DFT results

| formula | space group | functional | result | experiment |
|---|---|---|---|---|
| Sr3CdPtO6 | #167 | r2SCAN | conduction-band effective mass parallel to the ab plane 0.60 m0; effective electron mass in the c direction 0.49 m0 | - |
| KEuPO4 | Pnma | r2SCAN | effective electron mass in the b direction 0.44 m0; effective electron mass in the c direction 0.51 m0; electron effective mass along a 0.54 m0 | - |
| Ba3Ge2P4 | #15 | r²SCAN+rVV10 | effective electron mass in the b direction 0.28 m0; conduction-band effective mass at 9° from the a axis 0.35 m0; electron m* at 9° relative to the a–b plane normal 2.6 m0 | - |
| Na2TlGaBr4 | #10 | r²SCAN+rVV10 | electron m* at 7° relative to the a–b plane normal 0.48 m0; electron mass transverse to that direction 0.68 m0 | - |
| BaGa2O4 | #40 | r2SCAN | effective electron mass in the c direction 0.36 m0; effective electron mass in the b direction 0.41 m0; electron effective mass along a 0.43 m0 | - |
| Rb2TbErSe4 | #10 | r²SCAN+rVV10 | effective electron mass in the b direction 0.46 m0; conduction-band effective mass at 2° from the a axis 0.48 m0; electron m* at 2° relative to the a–b plane normal 0.69 m0 | - |
| Bi2Se3 | #11 | r²SCAN+rVV10 | effective electron mass in the b direction 0.13 m0; effective electron mass at 2° to the a* axis 0.21 m0; effective electron mass at 2° to the c direction 0.34 m0 | Bi2Se3 (R-3m): electron mass 0.124 m_e (in the basal plane, conduction band at Gamma) |
| B3N3H3F3 | #167 | r²SCAN+rVV10 | conduction-band effective mass parallel to the ab plane 0.70 m0; effective electron mass in the c direction 0.43 m0 | - |
| Mg2TiTa2N6 | #12 | r2SCAN | effective electron mass in the b direction 0.36 m0; electron effective mass me* at 6° to [101] 0.48 m0; electron effective mass me* at 6° to [10−1] 1.7 m0 | - |
| C15H14BrN3O4 | #4 | r²SCAN+rVV10 | effective electron mass in the b direction 7.3 m0 | - |
| Cm2Cl5 | C2/c | r2SCAN | effective electron mass in the c direction 34 m0 | - |
| RbTlCl2F2 | #63 | r²SCAN+rVV10 | effective electron mass in the b direction 0.45 m0; electron effective mass along a 0.68 m0; effective electron mass in the c direction 0.91 m0 | - |